DFT results

| Compound | System | Theory | Remark | Result |
|---|---|---|---|---|
| hydroxylated m-ZrO2(-111) with 4.5 bridging OH/nm² | reaction O-H* + MoOF4 → O-MoOF3* + HF, slab cell with a surface area of 1.33 nm² | r2SCAN+rVV10 | other bonds change too | length of the new Mo-O bond in the product 1.76 Å |
| amorphous WO3 with 4.1 OH/nm² (model of the native oxide on W) | reaction MoO2Cl2 → MoO2Cl* + Cl*, slab cell with a surface area of 1.46 nm² | r2SCAN+rVV10 | one patch of a glass that a learned potential made | length of the new Mo-O bond in the product 1.84 Å; length of the new Cl-W bond in the product 2.32 Å |